* Sc4Ag2CuAl in R-3m: HSE06 density of electronic states g(E) within roughly 0.2 eV on either side of the Fermi level 0.577 states/eV per atom, VRH shear modulus G 39.74 GPa, E_Hill 103.1 GPa, stiffness matrix element C11 148.4 GPa, stiffness matrix element C12 63.17 GPa, stiffness matrix element C13 43.62 GPa
* Ag2SnS2Te in Cmc21, uniaxial strain ε = +1% along [100]: MACE-MPA-0 (machine-learned potential) V/N 28.0 Å³ per atom
* HgPbS in P3m1: LDA theoretical band gap 0.25 eV
* W3ZrS7Te in P3m1, at 1 GPa: r²SCAN+D3(BJ) (remark: doubtful: the average over energy may be far from the value at the Fermi level itself, and can even change the other way) density of electronic states g(E) within roughly 0.4 eV on either side of the Fermi level 0.152 states/eV per atom
* HfTiSiGe in P21/m, (001) in-plane biaxial strain of +1.6%: PBEsol V/N 16.4 Å³ per atom
* K2SrZn2S4 in C2/m: PBEsol ρ_calc 3.162 g/cm³, nearest-neighbor distance averaged over all atoms 2.585 Å, a-axis lattice constant 15.55 Å, unit cell dimension b 3.985 Å, unit-cell parameter c 7.828 Å, conventional unit cell angle β 113.1 °
* Sc3TiSn2N2 in P3m1, (0001) in-plane biaxial strain of -1.6%: HSE06 V/N 15.7 Å³ per atom
* Ni2AgCu2Al5 in C2/m: r2SCAN minimum first-shell coordination distance d_min of Ni 2.380 Å, longest Ni bond length in the first coordination shell 2.765 Å
* AlSbSSe3 in P1: HISS+SOC theoretical minimum direct band gap 2.998 eV
* BaSrBi2O6 in Cm: r2SCAN a-axis lattice constant 10.51 Å, unit cell dimension b 6.112 Å, unit-cell parameter c 6.146 Å, ρ_calc 7.594 g/cm³, nearest-neighbor distance averaged over all atoms 2.238 Å, conventional unit cell angle β 125.1 °
* yttrium disilicate (Y2Si2O7) in Fd-3m, uniaxial strain ε = -1% along [110]: r2SCAN (remark: doubtful) electron band mass 1.31 m_e
* Hf4SnS3Se7 in P3m1: r²SCAN+D3(BJ) harmonic mean of the directional hole effective masses 0.292 m_e
* ScLi4Sn in F-43m: r²SCAN-L V/N 17.8 Å³ per atom
* Ta3W in Immm, +5.4% shear deformation between [100] and [010]: r2SCAN density of electronic states g(E) within roughly 0.2 eV on either side of the Fermi level 0.884 states/eV per atom, ⟨vF⟩ 4.979 10⁵ m/s, energy difference ΔE with respect to the unstrained lattice 9.263 meV atom⁻¹, τ_shear 3.134 GPa
* InGa7Se7S in P3m1, (0001) in-plane biaxial strain of +2%: r²SCAN+D3(BJ) a-axis lattice constant 3.838 Å, unit-cell parameter c 31.85 Å, ρ_calc 4.855 g/cm³, nearest-neighbor distance averaged over all atoms 2.473 Å, minimum first-shell coordination distance d_min of In 2.602 Å, longest In bond length in the first coordination shell 2.611 Å
* Cu3AuPd6 in C2: SevenNet-l3i5 (machine-learned potential) bulk modulus 152 GPa